First-principles data

transition-state theory on r2SCAN+rVV10 run on bare Cu(111), reaction [CH3S]* + Hf(NMe2)4 → NMe2* + [CH3S]Hf(NMe2)3 (Hf(NMe2)4 = tetrakis(dimethylamido)hafnium) at a full inhibitor layer of methanethiol (bound by MeSH → CH3S* + ½ H2; 6.1 per nm²), less one molecule per cell,, 1.48 nm² cell, gas at 10 Pa (remark: not checked against measurements; with estimated vibrations) finished: log10 of the rate constant of desorption of the gaseous product in s⁻¹ (250 °C) = 8.0, log10 of the reaction probability per collision (250 °C) = -11.4
r²SCAN run on amorphous In-Ga-Zn oxide (In:Ga:Zn = 1:3:2), O atom (bonded to 3 Ga and 1 Zn; 3.16 Å from the defect) at an O vacancy (charge +2; the missing O was bonded to 3 Ga; nearest metals Ga at 1.9 Å, Ga at 1.9 Å, Ga at 2.4 Å, Zn at 2.7 Å and Zn at 3.1 Å) (remark: such values missed their lab check; a learned potential made the glass) finished: quadrupole coupling C_Q of ¹⁷O = 1.21 MHz, field-gradient asymmetry η = 0.73
B2GP-PLYP-D3(BJ)//ωB97X-D3(BJ) run on gas-phase dissociative electron attachment e⁻ + Zr(MeCp)Me(OMe) → Zr(MeCp)Me + OCH3⁻ (remark: not checked against measurements) finished: thermochemical threshold energy at 0 K = 3.71 eV
LAK on r2SCAN geometries run on amorphous indium-gallium oxide (1:1 In:Ga), Ga atom (bonded to 5 O at 1.88 to 2.07 Å), defect-free, melt-quenched sample 1 (remark: such values missed their lab check; a learned potential made the glass) finished: quadrupole coupling C_Q of ⁷¹Ga = 16.2 MHz